Computed values

- TaRhCuGa [F-43m, No. 216], (110) face, 8.6 Å thick film: optB88-vdW work function 4.93 eV
- Ag₅Cu₄ [Fmm2, No. 42], (010) face, 5.9 Å thick film: GGA-PBEsol work function 4.49 eV
- FeCo₄Ge, (100)-cut slab, ~15 Å thick, indexed on the ordered crystal's axes: DFT-LDA work function 4.20 eV
- RhPtPd₄, (001)-cut slab, ~13 Å thick, indexed on the ordered crystal's axes: HSE06 hybrid DFT work function 4.87 eV
- Ag₂CrO₂ [P-3m1, No. 164], (10-10) face, 7.6 Å thick film: PBEsol+U work function 4.87 eV
- Cr₂ZrS₄ [C2/m, No. 12], (001) face, 5.4 Å thick film: GGA-PBEsol work function 4.81 eV
- Y5PdCu4 [P4/mmm], (101) surface, 10.1 Å film: r2SCAN meta-GGA work function 3.47 eV
- In₂Ge [Fm-3m, No. 225], (110) face, 9.5 Å thick film: GGA-PBEsol work function 4.21 eV
- Hf₂In₅, (100)-cut slab, thickness: approx. 10 Å: GGA-PBEsol work function 3.84 eV
- La₂H₅ [I4₁/amd, No. 141], (110) face, 9.7 Å thick film: GGA-PBEsol work function 1.79 eV
- hcp barium metal [P6₃/mmc, No. 194], (0001) face, 10.7 Å thick film: r2SCAN meta-GGA work function 2.29 eV [experimental value: Ba (Im-3m): work function = 2.52 eV (thermionic)]
- Ti₄InSnC₂ [P-6m2, No. 187], (11-20) face, 4.7 Å thick film: DFT-LDA work function 3.88 eV